Computed values

| formula | space group | method | remark | energy relative to the P63mc structure [meV/atom] |
|---|---|---|---|---|
| SiC | P3m1 | PBE+D3(BJ) | doubtful: it includes the strain energy of another functional's geometry | 1.05 |